Computed values

With HSE06, we obtain for trigonal potassium hexafluorogermanate(101̄0) (terminated by K over F, from the bulk band edges) an electron affinity of 0.26 eV.

Calculations on a neutral aluminum-site vacancy (V_Al) in cubic Al₂Ta₃C (P4₁32) (Al-rich growth conditions) with r2SCAN yield a formation energy without structural relaxation of 2.99 eV and a variation of the total magnetic moment of 0.0 Bohr magnetons.

With r2SCAN, we obtain for orthorhombic Tl₁₁Cd₂Cs₅(011) (Amm2) (terminated by Cs over Cs and Tl) a WF of 1.65 eV.

Calculations on the (10-10) surface of BaSrFe4O8 (P-31m) (ending in BaSrO2 over Fe2O3, from the bulk band edges) with HSE06 yield an electron affinity of 0.84 eV.